{"compound": "diethylzinc (DEZ) adsorbed on the bare GaSb(110) surface", "system": "adsorbed without dissociation, 0.63/nm²", "method": "r2SCAN+rVV10", "remark": "at best metastable, as a reacted form is lower in r2SCAN+rVV10", "shortest bond from adsorbate Zn to surface Sb [Å]": 2.81, "shortest bond from adsorbate Zn to surface Ga [Å]": 2.54, "shortest bond from adsorbate C to surface Ga [Å]": 2.21, "largest adsorption-induced change in Zn-C bond length [Å]": 0.259}